Calculated properties

Ga2Al4O9 (space group C2/m), (100) surface; r2SCAN; surface energy: 0.82 J m-2